According to DFT-r2SCAN, triclinic GaZr2MoN5 [P-1] has a ΔH_f of -1.10 eV atom⁻¹.